DFT results

Compound & System & Functional & Result \\
\hline
gaseous VCl3(NHMe) & name: trichloro(methylamido)vanadium & ωB97M-V//ωB97X-D3(BJ) & V 3d character of the excess-electron orbital in the relaxed anion 64 %; Cl 3p character of the excess-electron orbital in the relaxed anion 17 %; N 2p character of the excess-electron orbital in the relaxed anion 14 %; root-mean-square orbital radius r_rms of the excess electron (relaxed anion) 1.5 angstrom \\
gaseous V(NMe2)4 & name: tetrakis(dimethylamido)vanadium & ωB97M-V//ωB97X-D3(BJ) & V 3d character of the excess-electron orbital in the relaxed anion 65 %; N 2p character of the excess-electron orbital in the relaxed anion 26 %; H 1s character of the excess-electron orbital in the relaxed anion 5 %; root-mean-square orbital radius r_rms of the excess electron (relaxed anion) 1.7 angstrom \\